First-principles data

- amorphous InGaZnO4 (cooled at 3 K/ps), Zn atom (bonded to 4 O; 3.95 Å from the defect) at an O vacancy holding one H (charge -1; as H on metal; the missing O was bonded to 2 Ga and 1 Zn; nearest metals Ga at 1.6 Å, Zn at 1.7 Å, Ga at 2.1 Å, Ga at 3.1 Å and Zn at 3.5 Å): LAK on r2SCAN geometries (remark: such values missed their lab check; a learned potential made the glass; it may ionize in a larger cell; metals trap two of the electrons, and in HSE06 such forms are almost never as stable as charge +1) C_Q(⁶⁷Zn) 37.6 MHz